Formula  Space group  Case  Functional  Remark  Result
zinc-blende InP  F-43m  interstitial Pt  HSE06 hybrid DFT  a lower state may be missing; this method missed its lab check on levels  zero phonon line (electron capture at charge +1) 1.03 eV; relaxation energy (electron capture at charge +1) 0.19 eV; mean phonon energy (electron capture at charge +1) 26 meV; lower bound on the Huang Rhys factor (electron capture at charge +1) 7.2; classical barrier to nonradiative capture (electron capture at charge +1) 0.93 eV; emission peak if radiative (electron capture at charge +1) 0.84 eV
homogeneous gas reaction MoO₂Br₂ + H → MoO₂Br + HBr (abstraction by H)  -  -  ωB97X-D3(BJ)  -  reaction entropy at 298 K and 1 bar 58.0 J/(mol K); zero-point contribution to the reaction enthalpy 11.1 kJ/mol
MgCu₄In  F4̄3m, no. 216  r2SCAN structure  LAK  -  product ρλ of resistivity and mean free path (constant mean free path) 8.54 ×10⁻¹⁶ Ω m²
amorphous indium-zinc oxide (1:1 In:Zn)  -  Zn atom (with a share of the trapped electrons; neighbours O at 1.95, 1.97 and 2.01 Å; nearest metal In at 2.65 Å; 4.96 Å from the defect) at interstitial H (charge -1; as a hydroxyl; nearest metals Zn at 2.3 Å, In at 2.5 Å, In at 2.6 Å, In at 2.8 Å and In at 2.8 Å)  HSE06 ΔSCF on r2SCAN geometries  not checked against measurements; a learned potential made the glass; metals trap two of the electrons, and in HSE06 such forms are almost never as stable as charge +1; includes a lasting rearrangement of the glass; without the cell's charged background, about 0.2 eV higher per unit of positive charge  core-level Zn 2p binding-energy shift (relative to its element's mean in the defect-free film) -0.14 eV